Simulation summary

At the r²SCAN with HSE06 band edges level, an Au atom occupying a C lattice site in 4H-carborundum (substitutional site 2b, coordination number 4 with Si ligands, mean bond length at the site 1.88 Å) (remark: a further charge may be stable) shows a maximum stable charge state of 3 e and a q_min (lowest stable charge state) of -1 e.